With DD-r2SCAN, we obtain for C on Si's site in α-quartz SiO2 (P3221) (net spin 1 μB at charge +1 and 0 μB at charge 0) (remark: such values missed their lab check) an E(q = +1, Req of q = 0) − E(q = +1, Req of q = +1) of 2.55 eV and an E(q = 0, Req of q = +1) − E(q = 0, Req of q = 0) of 3.07 eV.
Calculations on a pair made of a substitutional In atom and a substitutional Au atom (In_Si–Au_Si) in diamond cubic Si (Fd-3m) (total magnetic moment 1 μB for q = +1 and 2 μB for q = 0) with DD-r2SCAN (remark: the spin is unsure; such values missed their lab check) yield an E(q = +1, Req of q = 0) − E(q = +1, Req of q = +1) of 0.05 eV, a Huang–Rhys factor for lattice relaxation after the charge-state change 0 → +1, evaluated in charge state +1 of 3.6, a 1D effective phonon energy ħΩ, charge +1, +1/0 CCD of 14 meV, an E(q = 0, Req of q = +1) − E(q = 0, Req of q = 0) of 0.07 eV, a Huang–Rhys factor for lattice relaxation after the charge-state change +1 → 0, evaluated in charge state 0 of 4.6 and a 1D effective phonon energy ħΩ, charge 0, +1/0 CCD of 15 meV.
Calculations on an Y substitutional on Hf (Y_Hf) in HfO2 (Pca2_1) (total magnetic moment 2 μB for q = +1 and 1 μB for q = 0) with DFT-HSE06 (remark: the same atoms are lower as another defect; from an extrapolated curve; such values missed their lab check) yield an E(q = +1, Req of q = 0) − E(q = +1, Req of q = +1) of 0.99 eV and a Huang–Rhys factor for lattice relaxation after the charge-state change 0 → +1, evaluated in charge state +1 of 29.
With DFT-r2SCAN, we obtain for a substitutional Cu atom (Cu_C) in diamond (C) (total magnetic moment 3 μB for q = 0 and 2 μB for q = -1) (remark: such values missed their lab check) an E(q = 0, Req of q = -1) − E(q = 0, Req of q = 0) of 0.18 eV, a Huang–Rhys factor for lattice relaxation after the charge-state change -1 → 0, evaluated in charge state 0 of 3.9, a 1D effective phonon energy ħΩ, charge 0, 0/-1 CCD of 47 meV, an E(q = -1, Req of q = 0) − E(q = -1, Req of q = -1) of 0.15 eV, a Huang–Rhys factor for lattice relaxation after the charge-state change 0 → -1, evaluated in charge state -1 of 3.4 and a 1D effective phonon energy ħΩ, charge -1, 0/-1 CCD of 45 meV.
Calculations on Nb on Ga's site in wurtzite GaN (P63mc) (net spin 0 μB at charge +2 and 1 μB at charge +1) with DFT-r2SCAN (remark: such values missed their lab check) yield an E(q = +2, Req of q = +1) − E(q = +2, Req of q = +2) of 0.61 eV, a Huang–Rhys factor for lattice relaxation after the charge-state change +1 → +2, evaluated in charge state +2 of 12, a 1D effective phonon energy ħΩ, charge +2, +2/+1 CCD of 46 meV, an E(q = +1, Req of q = +2) − E(q = +1, Req of q = +1) of 0.57 eV, a Huang–Rhys factor for lattice relaxation after the charge-state change +2 → +1, evaluated in charge state +1 of 11 and a 1D effective phonon energy ħΩ, charge +1, +2/+1 CCD of 44 meV.
Calculations on As on O's site in beta-Ga2O3 (C2/m) (on the O site with 3 Ga neighbours at a mean 1.87 Å, net spin 0 μB at charge +1 and 1 μB at charge 0, in a metastable form at charge 0) with HISS (remark: one charge is never the lowest (negative U); from an extrapolated curve; such values missed their lab check) yield an E(q = 0, Req of q = +1) − E(q = 0, Req of q = 0) of 1.93 eV and a Huang–Rhys factor for lattice relaxation after the charge-state change +1 → 0, evaluated in charge state 0 of 56.
Calculations on a Co substitutional on Hf (Co_Hf) in ordered Hf0.5Zr0.5O2 (Pc) (total magnetic moment 4 μB for q = -1 and 3 μB for q = -2) with HISS (remark: such values missed their lab check) yield an E(q = -1, Req of q = -2) − E(q = -1, Req of q = -1) of 1.11 eV, a Huang–Rhys factor for lattice relaxation after the charge-state change -2 → -1, evaluated in charge state -1 of 23, a 1D effective phonon energy ħΩ, charge -1, -1/-2 CCD of 42 meV, an E(q = -2, Req of q = -1) − E(q = -2, Req of q = -2) of 1.24 eV, a Huang–Rhys factor for lattice relaxation after the charge-state change -1 → -2, evaluated in charge state -2 of 27 and a 1D effective phonon energy ħΩ, charge -2, -1/-2 CCD of 40 meV.
With HISS, we obtain for a Hf substitutional on Si (Hf_Si) in beta-Si3N4 (total magnetic moment 1 μB for q = -1 and 0 μB for q = -2) (remark: such values missed their lab check) an E(q = -1, Req of q = -2) − E(q = -1, Req of q = -1) of 1.73 eV, a Huang–Rhys factor for lattice relaxation after the charge-state change -2 → -1, evaluated in charge state -1 of 34, a 1D effective phonon energy ħΩ, charge -1, -1/-2 CCD of 48 meV, an E(q = -2, Req of q = -1) − E(q = -2, Req of q = -2) of 1.33 eV, a Huang–Rhys factor for lattice relaxation after the charge-state change -1 → -2, evaluated in charge state -2 of 23 and a 1D effective phonon energy ħΩ, charge -2, -1/-2 CCD of 53 meV.
With DFT-HSE06, we obtain for an Os substitutional on Ga (Os_Ga) in InGaZnO4 (P2/m) (ordered cations, spin moment of 1 μB in the +2 charge state and 0 μB in the +1 charge state) (remark: the spin is unsure; such values missed their lab check) an E(q = +2, Req of q = +1) − E(q = +2, Req of q = +2) of 0.92 eV, a Huang–Rhys factor for lattice relaxation after the charge-state change +1 → +2, evaluated in charge state +2 of 22, a 1D effective phonon energy ħΩ, charge +2, +2/+1 CCD of 37 meV, an E(q = +1, Req of q = +2) − E(q = +1, Req of q = +1) of 0.93 eV, a Huang–Rhys factor for lattice relaxation after the charge-state change +2 → +1, evaluated in charge state +1 of 22 and a 1D effective phonon energy ħΩ, charge +1, +2/+1 CCD of 36 meV.
With DFT-HSE06, we obtain for a Mn substitutional on Si (Mn_Si) in 4H-SiC (at a hexagonal (h) Si lattice site, total spin moment 4 μB in the -1 charge state and 5 μB in the -2 charge state) (remark: such values missed their lab check) an E(q = -1, Req of q = -2) − E(q = -1, Req of q = -1) of 0.34 eV, a Huang–Rhys factor for lattice relaxation after the charge-state change -2 → -1, evaluated in charge state -1 of 4.8, a 1D effective phonon energy ħΩ, charge -1, -1/-2 CCD of 62 meV, an E(q = -2, Req of q = -1) − E(q = -2, Req of q = -2) of 0.37 eV, a Huang–Rhys factor for lattice relaxation after the charge-state change -1 → -2, evaluated in charge state -2 of 5.0 and a 1D effective phonon energy ħΩ, charge -2, -1/-2 CCD of 66 meV.
Calculations on a Rh substitutional on Zr (Rh_Zr) in baddeleyite (ZrO2) (total magnetic moment 1 μB for q = -4 and 0 μB for q = -5, metastable configuration at q = -5) with HISS (remark: one charge is never the lowest (negative U); it has rearranged away from the named sites; a lower electronic state was found; such values missed their lab check) yield an E(q = -4, Req of q = -5) − E(q = -4, Req of q = -4) of 1.43 eV and an E(q = -5, Req of q = -4) − E(q = -5, Req of q = -5) of 1.96 eV.
With DFT-r2SCAN, we obtain for an interstitial Zn atom (Zn_i) in Ge-I (total magnetic moment 1 μB for q = +1 and 0 μB for q = 0) (remark: such values missed their lab check) an E(q = +1, Req of q = 0) − E(q = +1, Req of q = +1) of 0.01 eV, a Huang–Rhys factor for lattice relaxation after the charge-state change 0 → +1, evaluated in charge state +1 of 0.48, a 1D effective phonon energy ħΩ, charge +1, +1/0 CCD of 20 meV, an E(q = 0, Req of q = +1) − E(q = 0, Req of q = 0) of 0.01 eV, a Huang–Rhys factor for lattice relaxation after the charge-state change +1 → 0, evaluated in charge state 0 of 0.47 and a 1D effective phonon energy ħΩ, charge 0, +1/0 CCD of 20 meV.
Calculations on Tc on Ga's site in cubic GaP (net spin 1 μB at charge +1 and 0 μB at charge 0) with DFT-HSE06 (remark: such values missed their lab check) yield an E(q = +1, Req of q = 0) − E(q = +1, Req of q = +1) of 0.09 eV, a Huang–Rhys factor for lattice relaxation after the charge-state change 0 → +1, evaluated in charge state +1 of 3.4, a 1D effective phonon energy ħΩ, charge +1, +1/0 CCD of 24 meV, an E(q = 0, Req of q = +1) − E(q = 0, Req of q = 0) of 0.10 eV, a Huang–Rhys factor for lattice relaxation after the charge-state change +1 → 0, evaluated in charge state 0 of 3.4 and a 1D effective phonon energy ħΩ, charge 0, +1/0 CCD of 25 meV.
Calculations on an interstitial H atom (H_i) in hexagonal La2O3 (total magnetic moment 0 μB for q = +1 and 1 μB for q = 0) with HISS (remark: one charge is never the lowest (negative U); such values missed their lab check) yield an E(q = +1, Req of q = 0) − E(q = +1, Req of q = +1) of 1.09 eV, a Huang–Rhys factor for lattice relaxation after the charge-state change 0 → +1, evaluated in charge state +1 of 33, a 1D effective phonon energy ħΩ, charge +1, +1/0 CCD of 28 meV and a 1D effective phonon energy ħΩ, charge 0, +1/0 CCD of 27 meV.
Calculations on a missing O atom (v_O) in B4 ZnO (total magnetic moment 0 μB for q = +2 and 1 μB for q = +1) with DFT-r2SCAN (remark: one charge is never the lowest (negative U); such values missed their lab check) yield an E(q = +2, Req of q = +1) − E(q = +2, Req of q = +2) of 1.10 eV, a Huang–Rhys factor for lattice relaxation after the charge-state change +1 → +2, evaluated in charge state +2 of 70, a 1D effective phonon energy ħΩ, charge +2, +2/+1 CCD of 13 meV and a 1D effective phonon energy ħΩ, charge +1, +2/+1 CCD of 13 meV.